Calculated properties

KSn2SbTe4 (P2/m) (no spin) was studied in r2SCAN+rVV10, where its cell volume per atom equals 32.6 Å^3/atom.